DFT results

Within PBEsol, B1 zirconium mononitride ((110) in-plane biaxial strain of +4.5%) (remark: without LO-TO splitting) is found to have a top zone-centre optical mode of 477 cm^-1. delafossite PdCoO2 (R-3m) (+2% biaxial strain in the (0001) plane) was studied in PBE, where its average Fermi velocity equals 5.344 10⁵ m/s.